Computed values

When the deprotonation of aqueous [Cr(C2H3N3)(H2O)5]³⁺ to give [Cr(C2H3N3)(OH)(H2O)4]²⁺ and H⁺ (ligand, in any protonation state: 1,2,4-triazole) is calculated with ωB97M-V/SMD//B3LYP-D4 with no outer waters and a literature proton hydration energy (remark: this method missed its lab check; the method's mean absolute error on like measurements is 4.1 log units), the pKa at 25 °C is -4.9 and the standard Gibbs energy of reaction at 25 °C is -27.8 kJ/mol.
We ran ωB97M-V/C-PCM//B3LYP-D4 with no outer waters and a literature proton hydration energy on the acid dissociation [MoO2(O2)(H2O)2] ⇌ [MoO2(O2)(OH)]⁻ + H2O + H⁺ in aqueous solution (ligand, in any protonation state: peroxide) (remark: the same calculation in ωB97M-V/SMD missed its lab check) and found that its pKa at 25 °C is -7.4.
When the acid dissociation [Hf(C2H5NO2)(OH)4(H2O)] ⇌ [Hf(C2H4NO2)(OH)4]⁻ + H2O + H⁺ in aqueous solution (ligand, in any protonation state: glycinate) is calculated with ωB97M-V/SMD//B3LYP-D4 with 12 explicit outer waters plus a DLPNO-CCSD(T) correction found without them (remark: the same calculation in ωB97M-V/SMD missed its lab check; the method's mean absolute error on like measurements is 1.9 log units), the pKa at 25 °C is 5.4.
When the dissociation of CH2O2 into H⁺ and CHO2⁻ in aqueous solution (ligand, in any protonation state: formate) is calculated with ωB97M-V/SMD//B3LYP-D4 with 12 explicit outer waters plus a DLPNO-CCSD(T) correction found without them (remark: the method's mean absolute error on like measurements is 1.0 log units), the pKa at 25 °C is 3.1.
When the aqueous equilibrium [Pd(NH3)2(H2O)2]²⁺ ⇌ [Pd(NH3)2(OH)(H2O)]⁺ + H⁺ is calculated with ωB97M-V/SMD//B3LYP-D4 with no outer waters and a literature proton hydration energy (remark: this method missed its lab check; the method's mean absolute error on like measurements is 4.1 log units), the pKa at 25 °C is 2.8 and the standard Gibbs energy of reaction at 25 °C is 16.1 kJ/mol.
We ran ωB97M-V/SMD//B3LYP-D4 with 12 explicit outer waters on the acid dissociation [Co(C2H3O2)(H2O)5]⁺ ⇌ [Co(C2H3O2)(OH)(H2O)4] + H⁺ in water (ligand, in any protonation state: acetate) (remark: this method missed its lab check; the method's mean absolute error on like measurements is 1.6 log units) and found that its pKa at 25 °C is 8.9 and its standard Gibbs energy of reaction at 25 °C is 51.0 kJ/mol.
When the acid dissociation [CrO2(O2)(H2O)] ⇌ [CrO2(O2)(OH)]⁻ + H⁺ in water (ligand, in any protonation state: peroxide) is calculated with DLPNO-CCSD(T)/CBS//B3LYP-D4 plus ωB97M-V/SMD solvation with no outer waters and a literature proton hydration energy (remark: the same calculation in ωB97M-V/SMD missed its lab check; the method's mean absolute error on like measurements is 4.4 log units; a large T1 diagnostic), the pKa at 25 °C is -0.3.
We ran ωB97M-V/SMD//B3LYP-D4 with 12 explicit outer waters on the aqueous-phase deprotonation reaction [In(C2H3O2)(H2O)5]²⁺ → [In(C2H3O2)(OH)(H2O)4]⁺ + H⁺ (ligand, in any protonation state: acetate) (remark: this method missed its lab check; the method's mean absolute error on like measurements is 1.6 log units) and found that its pKa at 25 °C is 3.4 and its standard Gibbs energy of reaction at 25 °C is 19.4 kJ/mol.
When the acid dissociation [MoO(O2)2(H2O)2] ⇌ [MoO(O2)2(OH)(H2O)]⁻ + H⁺ in water (ligand, in any protonation state: peroxide) is calculated with ωB97M-V/SMD//B3LYP-D4 with 12 explicit outer waters (remark: this method missed its lab check; the method's mean absolute error on like measurements is 1.6 log units), the pKa at 25 °C is 2.6 and the standard Gibbs energy of reaction at 25 °C is 15.1 kJ/mol.
We ran DLPNO-CCSD(T)/CBS//B3LYP-D4 plus ωB97M-V/SMD solvation with no outer waters and a literature proton hydration energy on the formation of [WOF5(OH)]²⁻ and H⁺ from [WOF5]⁻ and H2O in water (remark: the same calculation in ωB97M-V/SMD missed its lab check; the method's mean absolute error on like measurements is 4.4 log units) and found that its pKa at 25 °C is 14.1.
We ran ωB97M-V/SMD//B3LYP-D4 with 12 explicit outer waters on the aqueous-phase deprotonation reaction [Ru(H2O)6]²⁺ → [Ru(OH)(H2O)5]⁺ + H⁺ (remark: this method missed its lab check; the method's mean absolute error on like measurements is 1.6 log units; a structure keeps a stray imaginary mode) and found that its pKa at 25 °C is 8.5 and its standard Gibbs energy of reaction at 25 °C is 48.7 kJ/mol.
When the aqueous equilibrium [Hf(OH)4(H2O)2] ⇌ [Hf(OH)5(H2O)]⁻ + H⁺ is calculated with r2SCAN-D4/SMD//B3LYP-D4 with 12 explicit outer waters (remark: the same calculation in ωB97M-V/SMD missed its lab check; the method's mean absolute error on like measurements is 2.6 log units), the pKa at 25 °C is 5.8.